DFT results

## ullmannite-type IrSbSe (P213)
mTASK results
computed minimum vertical band gap: 1.939 eV